{"formula": "bare Cu(111)", "case": "reaction [C4H7O2]* + HfCl4 → Cl* + [C4H7O2]HfCl3* at a full inhibitor layer of butanoic acid (bound by nPrCOOH → C4H7O2* + ½ H2; 6.1 per nm²), less one molecule per cell,, 1.48 nm² cell, gas at 10 Pa", "xc": "transition-state theory on optB88-vdW//r2SCAN+rVV10", "remark": "not checked against measurements; from a constrained structure, not a true saddle; the top may be a constrained point on the way into the layer; with estimated vibrations", "log10 of the site-normalised net rate (s⁻¹) at 150 °C, parallel reactions not considered": -8.7, "log10 of the site-normalised net rate (s⁻¹) at 250 °C, parallel reactions not considered": -7.2, "log10 of the site-normalised net rate (s⁻¹) at 350 °C, parallel reactions not considered": -6.1}
{"formula": "Ru (0001), bare", "case": "reaction Ru(EtCp)2 → C14H17Ru* + H* (by C-H scission; Ru(EtCp)2 = bis(ethylcyclopentadienyl)ruthenium) at a full inhibitor layer of benzenethiol (bound by PhSH → C6H5S* + ½ H2; 1.9 per nm²), less one molecule per cell,, 1.57 nm² supercell, gas pressure 10 Pa", "xc": "transition-state theory on r2SCAN+rVV10", "remark": "not checked against measurements; an unconfirmed saddle; assumes that the H is carried off; the inhibitors move aside, over an unknown barrier; with estimated vibrations", "log10 of the site-normalised net rate (s⁻¹) at 150 °C, parallel reactions not considered": 4.1, "log10 of the site-normalised net rate (s⁻¹) at 250 °C, parallel reactions not considered": 4.1, "log10 of the site-normalised net rate (s⁻¹) at 350 °C, parallel reactions not considered": 4.1}
{"formula": "TiN(111) surface with 1 ML of F at the lattice positions of the next N layer", "case": "reaction F* + MoCl5 → Cl* + MoFCl4, 0.93 nm² supercell, gas pressure 10 Pa", "xc": "transition-state theory on r2SCAN+rVV10", "remark": "this method missed its lab check on sticking probabilities; an approximate top, which may be no true saddle; with estimated vibrations", "log10 of the site-normalised net rate (s⁻¹) at 150 °C, parallel reactions not considered": -3.1, "log10 of the site-normalised net rate (s⁻¹) at 250 °C, parallel reactions not considered": -2.7, "log10 of the site-normalised net rate (s⁻¹) at 350 °C, parallel reactions not considered": -2.5, "log10 of the site-normalised net rate (s⁻¹) at 450 °C, parallel reactions not considered": -2.3}
{"formula": "amorphous HfO₂ with 6.7 OH/nm²", "case": "MoO2Cl2 adsorbed on a full inhibitor layer of 3-hexyne (bound by hexyne + H* → C6H11*; 2.5 per nm²), less one molecule per cell,, 1.19 nm² surface unit cell", "xc": "transition-state theory on HSE06-D3(BJ)//r2SCAN+rVV10", "remark": "not checked against measurements; one patch of a glass that a learned potential made; with estimated vibrations", "activation energy for molecular desorption from the Arrhenius equation at 400 °C [eV]": 0.97, "log10 of the first-order rate constant for molecular desorption in s⁻¹ at 250 °C": 8.5, "log10 of the first-order rate constant for molecular desorption in s⁻¹ at 400 °C": 10.6, "log10 of the first-order rate constant for molecular desorption in s⁻¹ at 550 °C": 11.9}
{"formula": "W (110), bare", "case": "reaction [C6H5N]H* + Hf(NEtMe)4 → [C6H5N]Hf(NEtMe)3* + HNEtMe (Hf(NEtMe)4 = tetrakis(ethylmethylamido)hafnium) at a full inhibitor layer of aniline (bound by aniline → C6H6N* + ½ H2; 2.7 per nm²), 1.48 nm² supercell, gas pressure 10 Pa", "xc": "transition-state theory on optB88-vdW//r2SCAN+rVV10", "remark": "not checked against measurements; with estimated vibrations", "log10 of the site-normalised net rate (s⁻¹) at 150 °C, parallel reactions not considered": -1.4, "log10 of the site-normalised net rate (s⁻¹) at 250 °C, parallel reactions not considered": -2.6, "log10 of the site-normalised net rate (s⁻¹) at 350 °C, parallel reactions not considered": -3.3}
{"formula": "amorphous Al₂O₃ with 7.2 OH/nm²", "case": "reaction MoCl5 → MoCl4* + Cl* at a full inhibitor layer of benzoic acid (bound by PhCOOH + OH* → C7H5O2* + H2O; 4.5 per nm²), less one molecule per cell,, 1.11 nm² supercell, gas pressure 10 Pa", "xc": "transition-state theory on rev-vdW-DF2//r2SCAN+rVV10", "remark": "not checked against measurements; a product has no bond to the surface, and might desorb; a surface atom is drawn up, over an unknown barrier; from a constrained structure, not a true saddle; one patch of a glass that a learned potential made; the product can fall back, so it assumes a further step that takes 1 s; the slab has a lower form; with estimated vibrations", "log10 of the site-normalised net rate (s⁻¹) at 250 °C, parallel reactions not considered": -9.4, "log10 of the site-normalised net rate (s⁻¹) at 400 °C, parallel reactions not considered": -8.1, "log10 of the site-normalised net rate (s⁻¹) at 550 °C, parallel reactions not considered": -8.9}
{"formula": "low-cristobalite SiO₂(101) carrying 4.9 single (non-geminal) silanols per nm²", "case": "reaction O-[C3H9Si]* + HfCl4 → O-HfCl3* + [C3H9Si]Cl at a full inhibitor layer of (dimethylamino)trimethylsilane (bound by SiMe3(NMe2) + H* → SiC3H9* + C2H7N; 2.5 per nm²), less one molecule per cell,, 1.63 nm² surface unit cell", "xc": "r2SCAN+rVV10", "d(Si–Cl) of the reacting pair at the TS [Å]": 2.64, "d(Hf–O) of the reacting pair at the TS [Å]": 2.20, "d(Si–O) of the reacting pair at the TS [Å]": 2.38, "d(Hf–Cl) of the reacting pair at the TS [Å]": 2.42}
{"formula": "OH-terminated wz-CoO(0001), 5.7 bridge-bonded OH per nm², a model for cobalt's native oxide", "case": "reaction Ru(tmm)(CO)3 → C7H5O3Ru* + H* (by C-H scission, and then H2O leaves to the gas; Ru(tmm)(CO)3 = tricarbonyl(trimethylenemethane)ruthenium) at a full inhibitor layer of ethanol (bound by EtOH + OH* → C2H5O* + H2O; 5.7 per nm²), less one molecule per cell,, 1.40 nm² supercell, gas pressure 10 Pa", "xc": "transition-state theory on optB88-vdW//r2SCAN+rVV10", "remark": "not checked against measurements; other bonds change too; the inhibitors move aside, over an unknown barrier; this method nearly closes the oxide's gap; with estimated vibrations", "Arrhenius activation energy for product desorption into the gas phase at 250 °C [eV]": 1.26, "log10(k_des/s⁻¹) of the gaseous product at 250 °C": 4.7}